Simulation summary

crystal, symmetry, system, theory, remark, result
single interstitial Si atom in a-TaN, -, "largest interstitial voids as initial sites, relaxed, arithmetic mean over sites", PBEsol on r2SCAN geometries, not checked against measurements; a learned potential made the glass; the glass settled further at some sites, dissolution energy relative to bulk Si 0.20 eV
"amorphous Si28B6P4O75 (BPSG, 3 B : 2 P : 14 Si)", -, "one HCl molecule, energetically preferred site in one glass model, centered 3.12 Å from the nearest atom of the unperturbed network, closest approach H–O at 1.72 Å", rev-vdW-DF2 on r2SCAN+rVV10 geometries, "not checked against measurements; the glass is a bond-switching model; for the intact gas, which may also react with the glass", incorporation energy relative to the isolated gas species (negative if bound) -0.50 eV
amorphous HfSiO4, -, "one He atom, at one cell's lowest site, centred 2.76 Å from the nearest atom of the undisturbed glass, closest contact He to O 2.76 Å", r2SCAN+rVV10, not checked against measurements; a learned potential made the glass, incorporation energy relative to the isolated gas species (negative if bound) -0.03 eV; zero-point energy (ZPE) contribution to the energy of solution 0.02 eV
Ta2N, P-31m, "F trapped at a vacancy of Ta, F next to 3 Ta and 3 N, including the vacancy's formation, F taken from HF with release of H2, removed Ta referred to the pure element", r2SCAN+rVV10 on rescaled r2SCAN geometries, not checked against measurements, heat of solution without zero-point correction 2.39 eV; zero-point-corrected dissolution energy (zero-point term from r²SCAN) 2.34 eV
Ni dissolved interstitially in a-SiCN:H with 39% H, -, "charge q = +3, EF − E_VBM = Eg/2, mean of the per-cell minimum-energy sites", PBEsol on r2SCAN geometries, not checked against measurements; the glass is a bond-switching model; charge or spin leaves the guest in some cells; the glass settled further in some cells; this method may prefer other sites, dissolution energy relative to bulk Ni 6.99 eV; solution energy (atomic Ni reference) 1.53 eV
amorphous SiBCN with 8% H (modelled as Si28B24N54C8H10), -, "one triplet O2 molecule, at one cell's lowest site, centred 2.52 Å from the nearest atom of the undisturbed glass, closest contact O to H 2.30 Å", r2SCAN+rVV10, not checked against measurements; the glass is a bond-switching model; the search can miss sites where the gas takes an electron or reacts, incorporation energy relative to the isolated gas species (negative if bound) -0.31 eV; zero-point energy (ZPE) contribution to the energy of solution 0.02 eV
single interstitial Ru atom in a-TiO2, -, "charge q = +4, EF − E_VBM = Eg/2, mean of the per-cell minimum-energy sites", PBEsol on r2SCAN geometries, not checked against measurements; a learned potential made the glass, dissolution energy relative to bulk Ru -0.06 eV; solution energy (atomic Ru reference) -7.83 eV
amorphous phase of SiO2, -, "one NO molecule, energetically preferred site in one glass model, centered 3.19 Å from the nearest atom of the unperturbed network, closest approach N–O at 2.97 Å", r2SCAN+rVV10, not checked against measurements; a learned potential made the glass; the search can miss sites where the gas takes an electron or reacts, incorporation energy relative to the isolated gas species (negative if bound) -0.34 eV; zero-point energy (ZPE) contribution to the energy of solution 0.02 eV